Calculated properties

Task: estimate the PET-OMAD-S (machine-learned potential) result for Pt substituting for Ru (Pt_Ru) in LaRu2Si2 [I4/mmm, tetragonal] (1 out of 10).
Answer: substitution energy -0.92 eV

Q: What does revPBE+D3(BJ) give for the (100) face of HInO2 [Pmn2_1, orthorhombic] (11.7 Å thick film) (remark: doubtful: it includes the strain energy of another functional's geometry)?
A: The surface energy is 1.56 J/m2.